At the r2SCAN level, EuCu (Pnma) shows a density of 7.21 g/cm³, an energy above competing phases of -15 meV/atom, a cohesive energy of 3.16 eV/atom and a states at Fermi level of 0.63 per eV per atom.
According to r2SCAN+rVV10, CrZrF6 (P-1, #2) has a largest atomic moment of 3.12 μB, a magnetisation of 0.00 T and a lead of parallel spins over the best other order of -1 meV per magnetic atom.
At the PBE level, scheelite-type EuMoO4 shows a density of 6.04 g/cm³, an energy above competing phases of -119 meV/atom, a cohesive energy of 6.02 eV/atom and a states at Fermi level of 0.24 per eV per atom.
According to PBE, InTaS2 (P-6m2, #187) has a formation energy of -0.9 eV/atom.